Computed values

With B3LYP, we obtain for orthorhombic CuPbAsS3 (space group #31) a calculated max. energy gap near E_F of 2.095 eV and a calculated HOMO-LUMO gap of 2.095 eV. Experiment gives it a band gap of 1.33 eV (295 K). With HSE06, we obtain for rhombohedral Sn3PtS7Te (space group #160) a calculated max. energy gap near E_F of 1.015 eV and a calculated HOMO-LUMO gap of 1.015 eV. Calculations on a neutral Ni-on-La antisite (Ni_La) in monoclinic La2NiGeO6 (space group #12) (calculated in a cell of 30 atoms) with HSE06 (remark: not the ground state) yield a calculated max. energy gap near E_F of 2.099 eV, a calculated HOMO-LUMO gap of 2.099 eV, a M_tot per cell of 7 μ_B and a largest on-site spin moment of 1.734 μ_B. With HSE06, we obtain for a neutral Br-site vacancy (V_Br) (site 4 of 4) in ferroelectric α-K2ZnBr4 (space group #4) (calculated in a cell of 28 atoms) a calculated max. energy gap near E_F of 2.623 eV, a calculated HOMO-LUMO gap of 1.524 eV, a M_tot per cell of 1 μ_B and a largest on-site spin moment of 0.255 μ_B. Calculations on trigonal titanium tin oxide Ti2SnO6 (space group #162) with GW (G0W0 from HSE06) yield a calculated max. energy gap near E_F of 3.855 eV and a calculated HOMO-LUMO gap of 3.855 eV. With r2SCAN+D3(BJ), we obtain for perovskite ZnGeO3 (space group #62) a calculated max. energy gap near E_F of 2.771 eV and a calculated HOMO-LUMO gap of 2.771 eV. With HSE06, we obtain for tetragonal ZrGeO4 (space group #141) a calculated max. energy gap near E_F of 6.364 eV and a calculated HOMO-LUMO gap of 6.364 eV. Calculations on triclinic cadmium zinc telluride CdZn3Te4 (space group #1) with PBEsol yield a calculated max. energy gap near E_F of 0.963 eV and a calculated HOMO-LUMO gap of 0.963 eV. With HSE06, we obtain for a substitutional Se impurity at the I site (Se_I) (site 2 of 2) in orthorhombic cesium silver iodide Cs4AgI3 (space group #65) (site fraction 1/12) a calculated max. energy gap near E_F of 2.445 eV, a calculated HOMO-LUMO gap of 0.000 eV, a M_tot per cell of 1 μ_B and a largest on-site spin moment of 0.481 μ_B. Calculations on a substitutional N impurity at the O site (N_O) (site 3 of 3) in monoclinic tin oxide Sn5O6 (space group #14) (8.33% N substitution) with PBEsol yield a calculated max. energy gap near E_F of 0.874 eV and a calculated HOMO-LUMO gap of 0.000 eV. Calculations on a substitutional As impurity at the Bi site (As_Bi) in triclinic Sr2HgPBi (space group #2) (site fraction 1/6) with HSE06 yield a calculated max. energy gap near E_F of 0.231 eV and a calculated HOMO-LUMO gap of 0.231 eV. Calculations on tetragonal indium gallium aluminum antimonide InGa2AlSb4 (space group #115) with r2SCAN50 yield a calculated max. energy gap near E_F of 2.761 eV and a calculated HOMO-LUMO gap of 2.761 eV. With PBEsol, we obtain for a substitutional Sb impurity at the Se site (Sb_Se) in orthorhombic SrLaAgSeTe2 (space group #63) (site fraction 1/6) a calculated max. energy gap near E_F of 0.768 eV and a calculated HOMO-LUMO gap of 0.000 eV. Calculations on monoclinic Ca6Si2O (space group #14) with vdW-DF-cx yield a calculated max. energy gap near E_F of 0.270 eV and a calculated HOMO-LUMO gap of 0.270 eV. With AM05, we obtain for triclinic AlZn7S5Te3 (space group #1) (well-separated dopants) a calculated max. energy gap near E_F of 1.105 eV and a calculated HOMO-LUMO gap of 0.000 eV. Calculations on Li2ZnSnSe4 (space group Pc) with LDA yield a calculated max. energy gap near E_F of 1.526 eV and a calculated HOMO-LUMO gap of 1.526 eV. In the lab, it shows a band gap of 1.87 eV (monoclinic).